Simulation summary

amorphous SiO2 surface bearing 4.1 OH groups per nm², reaction O-[C3H9Si]* + MoO2Cl2 → O-MoO2Cl* + [C3H9Si]Cl at a full inhibitor layer of hexamethyldisilazane (bound by SiMe3(NHSiMe3) + H* → SiC3H9* + SiC3H11N; 2.8 per nm²), less one molecule per cell,, 1.45 nm² periodic slab, gas held at 10 Pa | transition-state theory on ωB97M-V//r2SCAN+rVV10 (remark: not checked against measurements; one patch of a glass that a learned potential made; the slab has a lower form; with estimated vibrations) | log10 of the net turnover frequency in s⁻¹ at 250 °C, neglecting competing reactions: -8.4 | log10 of the net turnover frequency in s⁻¹ at 400 °C, neglecting competing reactions: -6.6 | log10 of the net turnover frequency in s⁻¹ at 550 °C, neglecting competing reactions: -5.4